Simulation summary

Compound & Space group & Case & Functional & Remark & Result \\
\hline
Mo$_2$WTe$_6$ & - & two-dimensional crystal & WC & doubtful: it includes the strain energy of another functional's geometry & energy of mixing from MoTe2 and WTe2 as such sheets -1.088 meV/atom \\
CaZn3Cu2 & Cmmm & - & MACE-MPA-0 (machine-learned potential) & - & volume 16.8 Å³/atom \\